DFT results

compound & system & functional & remark & ¹⁷O NMR quadrupolar coupling parameter C_Q [MHz] & electric field gradient asymmetry parameter \\
\hline
amorphous-phase InGaZnO4 & O atom (neighbours Ga at 1.86 Å (which has 4 O), Zn at 2.02 Å (4 O), In at 2.19 Å (5 O), In at 2.26 Å (6 O); 2.57 Å from the defect) at an O vacancy (charge 0; the missing O was bonded to 2 In, 1 Ga and 1 Zn; nearest metals In at 2.1 Å, Zn at 2.2 Å, In at 2.3 Å, Ga at 2.4 Å and Zn at 3.3 Å) & HSE06 on r²SCAN geometries & such values missed their lab check; a learned potential made the glass & 3.30 & 0.41 \\